- Si–Cl bond-breaking reaction of Si(SiH<sub>3</sub>)<sub>3</sub>–Cl, a cluster model for Si following halogen-based etching, with OH⁻(aq), 1 further explicit water, etchant at 1 mol/L, direct path with no adduct: PBE0-D3(BJ)/SMD//B3LYP-D4 (remark: this method missed its lab check; no saddle was found, so a constrained structure stands in for it; with so few waters the separated reactants lie too high, so the etchant seems too reactive) relative free energy of the TS (Si-O formation, Si-Cl cleavage and H transfer, separated reactants = 0, 25 °C) 33.4 kJ/mol
- H<sub>3</sub>O⁺-mediated W–O bond hydrolysis in WO<sub>2</sub>(OH)–OWO<sub>2</sub>OH (WO<sub>3</sub> cluster model) in aqueous solution, hydrolysis, 1 extra explicit water, 1 M etchant: PBE0-D3(BJ)/SMD//B3LYP-D4 (remark: this method missed its lab check; in ωB97M-V/SMD it lies below a neighboring minimum, so is no barrier from that side; includes the metal's uptake of water; the metal may hold too few waters; with so few waters the separated reactants lie too high, so the etchant seems too reactive; forms with a further bridge, which can be much lower, were left out) ΔG(separated reactants → TS) at 25 °C for W–O rupture 53.9 kJ/mol
- Si-H bond oxidation by HOCl in aqueous solution (Si cluster model Si(SiH<sub>3</sub>)<sub>3</sub>-H), +3 explicit H2O, 1 M etchant, 1-step oxidation: r²SCAN-D4/SMD//B3LYP-D4 (remark: this method missed its lab check) Gibbs energy of the transition state relative to the separated reactants (Si-O forms, H-O forms, Si-H breaks, O-Cl breaks and H transfer, 25 °C) 84.2 kJ/mol
- H<sub>3</sub>O⁺-mediated Mo–O bond hydrolysis in MoO<sub>2</sub>(OH)–OMoO<sub>2</sub>OH (MoO<sub>3</sub> cluster model) in aqueous solution, hydrolysis, 1 extra explicit water, 1 M etchant: ωB97M-V/C-PCM//B3LYP-D4 (remark: this method missed its lab check; in ωB97M-V/SMD it lies below a neighboring minimum, so is no barrier from that side; includes the metal's uptake of water; the metal may hold too few waters; with so few waters the separated reactants lie too high, so the etchant seems too reactive; forms with a further bridge, which can be much lower, were left out) transition-state Gibbs energy measured from the separated reactants, for breaking of the Mo-O bond and transfer of H, 25 °C 52.5 kJ/mol